{"compound": "the reaction TiHNF* → TiNF* + H* on N/Ti-terminated TiN(100)", "method": "rev-vdW-DF2", "remark": "this method missed its lab check", "reaction barrier measured from the adsorbed reactant [eV]": 1.63}
{"compound": "the reaction SiHF3* → SiF3* + H* on Ni-terminated δ-Ni2Si(100) (axes b < a < c)", "method": "rev-vdW-DF2", "remark": "this method missed its lab check; it probably has a faster way to split", "reaction barrier measured from the adsorbed reactant [eV]": 0.10, "energy of the activated complex relative to the reactant in the gas phase [eV]": -0.94}
{"compound": "reaction Al(N(CH3)2)(CH3)* → Al(CH3)* + N(CH3)2* on Mo(321)", "method": "RPBE//rev-vdW-DF2", "reaction barrier measured from the adsorbed reactant [eV]": 0.05}
{"compound": "loss of one H atom from adsorbed BHOH to the Ru(0001) surface, leaving BOH* and H*", "method": "r2SCAN+rVV10//rev-vdW-DF2", "remark": "the same calculation in rev-vdW-DF2 missed its lab check; a bond is so stretched that an adsorbate may be little more than its pieces", "reaction barrier measured from the adsorbed reactant [eV]": 0.00}
{"compound": "decomposition of chemisorbed or physisorbed SiCl₃N(CH₃)₂ to surface-bound SiCl₂N(CH₃)₂ and Cl on Co/Si-terminated CoSi₂(110)", "method": "r2SCAN+rVV10//rev-vdW-DF2", "remark": "the same calculation in rev-vdW-DF2 missed its lab check", "reaction barrier measured from the adsorbed reactant [eV]": 0.36, "energy of the activated complex relative to the reactant in the gas phase [eV]": -0.45}
{"compound": "reaction Al(dmap)(CH3)2* → Al(dmap)(CH3)* + CH3* on Al/Ni-terminated NiAl(110)", "system": "dmap: 1-dimethylamino-2-propoxide", "method": "rev-vdW-DF2", "remark": "this method missed its lab check", "reaction barrier measured from the adsorbed reactant [eV]": 0.41, "energy of the activated complex relative to the reactant in the gas phase [eV]": -1.02}
{"compound": "the reaction SiF3CH3* → SiF2CH3* + F* on Si-terminated C54-TiSi2(111)", "method": "optB88-vdW//rev-vdW-DF2", "remark": "the same calculation in rev-vdW-DF2 missed its lab check", "reaction barrier measured from the adsorbed reactant [eV]": 0.99, "energy of the activated complex relative to the reactant in the gas phase [eV]": 0.63}
{"compound": "decomposition of chemisorbed or physisorbed AlH₂I to surface-bound AlHI and H on Al/Rh-terminated RhAl(110)", "method": "RPBE//rev-vdW-DF2", "remark": "a bond is so stretched that an adsorbate may be little more than its pieces", "reaction barrier measured from the adsorbed reactant [eV]": 0.02}
{"compound": "reaction CoCp(CO)2* → CoCp(CO)* + CO* on Co/Si-terminated CoSi(100)", "method": "rev-vdW-DF2", "remark": "this method missed its lab check", "reaction barrier measured from the adsorbed reactant [eV]": 0.24, "energy of the activated complex relative to the reactant in the gas phase [eV]": -1.98}
{"compound": "the reaction AlH2(N(CH3)3)* → AlH2* + N(CH3)3* on Al-terminated Al3Ti(110)", "method": "rev-vdW-DF2", "remark": "this method missed its lab check", "reaction barrier measured from the adsorbed reactant [eV]": 0.59}
{"compound": "decomposition of chemisorbed or physisorbed Hf(NH₂)Cl₄ to surface-bound Hf(NH₂)Cl₃ and Cl on Hf/N-terminated HfN(100)", "method": "RPBE//rev-vdW-DF2", "remark": "the program warned about an electronic state", "reaction barrier measured from the adsorbed reactant [eV]": 0.72}
{"compound": "surface reaction Rh(CH₃C(O)CHC(CH₂)O)_ads → Rh_ads + CH₃C(O)CHC(CH₂)O_ads on Rh(111)", "method": "rev-vdW-DF2", "remark": "this method missed its lab check", "reaction barrier measured from the adsorbed reactant [eV]": 0.71}
{"compound": "the reaction Al(CH3CH(CH2)CH3)I* → AlI* + CH3CH(CH2)CH3* on Al-terminated Al3Ta(110)", "method": "rev-vdW-DF2", "remark": "this method missed its lab check", "reaction barrier measured from the adsorbed reactant [eV]": 0.68}
{"compound": "the reaction SiI2N(C(CH3)(NCH(CH3)2))(CH(CH3)2)* → SiIN(C(CH3)(NCH(CH3)2))(CH(CH3)2)* + I* on Si-terminated NiSi2(111)", "method": "optB88-vdW//rev-vdW-DF2", "remark": "the same calculation in rev-vdW-DF2 missed its lab check", "reaction barrier measured from the adsorbed reactant [eV]": 0.34}
{"compound": "the reaction Al(CH3)Cl2* → AlCl2* + CH3* on Cu(111)", "method": "rev-vdW-DF2", "remark": "this method missed its lab check", "reaction barrier measured from the adsorbed reactant [eV]": 0.72, "energy of the activated complex relative to the reactant in the gas phase [eV]": -0.48}
{"compound": "CH₃CHCHC(ads) → CH₃CCHC(ads) + H(ads) on Al-terminated θ-phase CuAl₂(001)", "method": "r2SCAN+rVV10//rev-vdW-DF2", "remark": "the same calculation in rev-vdW-DF2 missed its lab check", "reaction barrier measured from the adsorbed reactant [eV]": 1.33}
{"compound": "the reaction CHNH* → CH* + NH* on Co(0001)", "method": "r2SCAN+rVV10//rev-vdW-DF2", "remark": "the same calculation in rev-vdW-DF2 missed its lab check; the saddle has no imaginary mode on a rigid slab", "reaction barrier measured from the adsorbed reactant [eV]": 1.03}
{"compound": "the reaction Ta(NH3)Cp(CO)2* → TaCp(CO)2* + NH3* on N-terminated ε-TaN(10-11)", "method": "optB88-vdW//rev-vdW-DF2", "remark": "the same calculation in rev-vdW-DF2 missed its lab check; a bond is so stretched that an adsorbate may be little more than its pieces; a pose with a barely broken bond is lower; the barrier may be far too high, as the path may not begin at the reactant's lowest pose; only an estimate, as no saddle converged", "reaction barrier measured from the adsorbed reactant [eV]": 0.27}
{"compound": "the reaction SiBr2Cl* → SiBrCl* + Br* on Si-terminated ZrSi2(021) (axes c < a < b)", "method": "RPBE//rev-vdW-DF2", "reaction barrier measured from the adsorbed reactant [eV]": 0.28}
{"compound": "HCl* → Cl* + H* on hexagonal MoSi₂(10-11) (Si-terminated)", "method": "optB88-vdW//rev-vdW-DF2", "remark": "the same calculation in rev-vdW-DF2 missed its lab check", "reaction barrier measured from the adsorbed reactant [eV]": 0.25, "energy of the activated complex relative to the reactant in the gas phase [eV]": -0.04}
{"compound": "splitting of chemisorbed SiH₃I into adsorbed SiH₂I and a hydrogen adatom on Si-terminated NbSi₂(10-12)", "method": "r2SCAN+rVV10//rev-vdW-DF2", "remark": "the same calculation in rev-vdW-DF2 missed its lab check; it probably has a faster way to split; the saddle is mainly another motion than the bond's breaking", "reaction barrier measured from the adsorbed reactant [eV]": 0.14, "energy of the activated complex relative to the reactant in the gas phase [eV]": -0.39}
{"compound": "H elimination from adsorbed cyclo[C(CH₂CH₃)CH₂CH₂CH₂CH] to adsorbed cyclo[C(CH₂CH₃)CH₂CH₂CHCH] plus adsorbed H on the Al-terminated RuAl(100) surface", "method": "r2SCAN+rVV10//rev-vdW-DF2", "remark": "the same calculation in rev-vdW-DF2 missed its lab check", "reaction barrier measured from the adsorbed reactant [eV]": 0.96, "energy of the activated complex relative to the reactant in the gas phase [eV]": 0.16}
{"compound": "the reaction SiClI3* → SiI3* + Cl* on Ni/Si-terminated NiSi(111)", "method": "rev-vdW-DF2", "remark": "this method missed its lab check; the path may rise further; a lower path, on which other bonds change too, may exist; only an estimate, as no saddle converged", "reaction barrier measured from the adsorbed reactant [eV]": 0.36, "energy of the activated complex relative to the reactant in the gas phase [eV]": -0.41}
{"compound": "splitting of Al(CH₃)₂Br* into Al(CH₃)Br* and CH₃* on Al-terminated γ-TiAl(110)", "method": "rev-vdW-DF2", "remark": "this method missed its lab check; the saddle has no imaginary mode on a rigid slab", "reaction barrier measured from the adsorbed reactant [eV]": 0.00, "energy of the activated complex relative to the reactant in the gas phase [eV]": -1.34}
{"compound": "the reaction SiFN(CH3)2* → SiN(CH3)2* + F* on Si-terminated TaSi2(10-12)", "method": "RPBE//rev-vdW-DF2", "reaction barrier measured from the adsorbed reactant [eV]": 0.83}
{"compound": "the reaction CH3CH2CH2CH3* → CH3CH2CH2CH2* + H* on Ir(111)", "method": "optB88-vdW//rev-vdW-DF2", "remark": "the same calculation in rev-vdW-DF2 missed its lab check", "reaction barrier measured from the adsorbed reactant [eV]": 0.70, "energy of the activated complex relative to the reactant in the gas phase [eV]": 0.08}
{"compound": "formation of surface-bound Al(CH₃CH(CH₂)CH₃)Cl and CH₃CH(CH₂)CH₃ species from adsorbed Al(CH₃CH(CH₂)CH₃)2Cl on the (111) face of Al₃Sc terminated by aluminum and scandium", "method": "r2SCAN+rVV10//rev-vdW-DF2", "remark": "the same calculation in rev-vdW-DF2 missed its lab check", "reaction barrier measured from the adsorbed reactant [eV]": 0.64, "energy of the activated complex relative to the reactant in the gas phase [eV]": -1.32}
{"compound": "reaction cyclo[CCHCHCHCHCH]* → cyclo[CCCHCHCHCH]* + H* on Mo/N-terminated β-Mo2N(001)", "method": "RPBE//rev-vdW-DF2", "reaction barrier measured from the adsorbed reactant [eV]": 0.42}
{"compound": "decomposition of SiH₄* to SiH₃* and H* on the Sc/Si-terminated (010) surface of ScSi indexed with c < a < b", "method": "r2SCAN+rVV10//rev-vdW-DF2", "remark": "the same calculation in rev-vdW-DF2 missed its lab check", "reaction barrier measured from the adsorbed reactant [eV]": 0.33, "energy of the activated complex relative to the reactant in the gas phase [eV]": -0.84}
{"compound": "the reaction SiClI2* → SiI2* + Cl* on Ru/Si-terminated CsCl-type RuSi(110)", "method": "r2SCAN+rVV10//rev-vdW-DF2", "remark": "the same calculation in rev-vdW-DF2 missed its lab check; the saddle is mainly another motion than the bond's breaking", "reaction barrier measured from the adsorbed reactant [eV]": 1.13}